{"formula": "Cs3K2NaAs2", "sg": "C2/m", "xc": "SevenNet-l3i5 (machine-learned potential)", "remark": "doubtful: the cell and its end members may not have kept one structure", "ΔH_mix relative to Cs3Na3As2 (R-3m) and Cs3K3As2 (R-3m) [meV per atom]": -2.965}